Computed values

Q: What does r2SCAN give for the (001) surface of VW (P4/nmm) (12.2 Å film)?
A: The WF is 4.25 eV.

Task: estimate the LDA result for a (110) slab of MgGa5 (C2/m, No. 12) (d_slab = 14.7 Å).
Answer: WF 4.37 eV